Computed values

monoclinic aluminum niobate was studied in G0W0 with the Bethe-Salpeter equation (from r2SCAN), where its energy of the lowest-lying direct excitonic state at the G₀W₀+BSE level equals 4.91 eV and its theoretical exciton binding energy included in the optical gap equals 1.24 eV.
Within G0W0 with the Bethe-Salpeter equation (from r2SCAN), Al4B6O15 (R3) is found to have an energy of the lowest-lying direct excitonic state at the G₀W₀+BSE level of 8.09 eV and a theoretical exciton binding energy included in the optical gap of 1.49 eV.
Within G0W0 with the Bethe-Salpeter equation (from r2SCAN), Ca2Ni3O8 (C2/m) is found to have an energy of the lowest-lying direct excitonic state at the G₀W₀+BSE level of 1.38 eV and a theoretical exciton binding energy included in the optical gap of 0.70 eV.
Within G0W0 with the Wannier-Mott model (from r2SCAN), La3SiO2N3 (Fmm2) (remark: with the binding by the Wannier-Mott model) is found to have an energy of the lowest-lying direct excitonic state at the G₀W₀+BSE level of 2.81 eV.